Calculated properties

When the Ge dangling bond backed by Ge_2O, with added SH, in the interface region of HfO2 on a Ge(001) substrate (0.3 Å deep in Ge, interface 2, bottom Ge(001)/HfO2 interface) is calculated with r2SCAN (remark: one site in one model; one charge is only metastable; a lower structure may be missing; a nearby site is lower; a lower state of another sort isn't counted; the same calculation in HSE06 missed its lab check), the ε(+1/0) − E_VBM, Ge is -0.56 eV.

We ran HSE06 on a Ge dangling bond (backed by two Ge and one O) with added O near the interface of GeO2 on Ge(001) (0.8 Å into the Ge from interface 1) (remark: one site in one model; a metastable level; a lower structure may be missing; the passivant also bonds to other atoms; includes a wider rearrangement of the stack; this method missed its lab check) and found that its ε(+1/0) − E_VBM, Ge is 0.30 eV.

We ran TASK on an O vacancy with 2 H atoms added near the interface between Al2O3 and Ge(001) (depth 0.4 Å into a-Al2O3 above interface 1, the upper Ge(001) face) (remark: one site in one model; one charge is only metastable; includes a wider rearrangement of the stack; its rebonding leaves an atom further out short of a bond; the same calculation in HSE06 missed its lab check) and found that its ε(+2/+1) − E_VBM, Ge is -0.11 eV.